[HISS] NiAlAsSe (space group R3m), fixed ZnAlAsSe cell: calculated band gap = 0.00 eV
[MACE-MPA-0 (machine-learned potential)] K₂CdGeTe₄ (space group I-42m): lowest optical phonon at the zone centre (negative if imaginary) = 34.41 cm⁻¹